dhcp Pd in P63/mmc | SCAN (remark: doubtful) | near-Fermi-level density of states (DOS, window half-width ≈ 0.4 eV) 1.653 states/eV per atom
VHfO4 in P-42_1m, no. 113, 2 + 2 superlattice | DFT-PBEsol | near-Fermi-level density of states (DOS, window half-width ≈ 0.4 eV) 0.351 states/eV per atom | degree of spin polarisation around EF 96.08 % | highest spin magnetic moment among all atomic sites 1.001 μB